1. Al2 Ga1 In1 O6 in R3, substitutional silicon impurity at the indium site (SiIn), 1 of 4 replaced: DFT (LDA) (remark: doubtful: it includes the strain energy of another functional's geometry) substitution energy E_sub -0.07 eV